{"compound": "LiNbO2", "space_group": "P3m1, no. 156", "method": "r2SCAN", "remark": "doubtful: it includes the strain energy of another functional's geometry", "configurational energy (P63/mmc ordering taken as zero) [meV/atom]": 290.4}